We ran r2SCAN on CaSi3 (I4/mmm) and found that its resistivity at 300 K is 28.0 μΩ cm.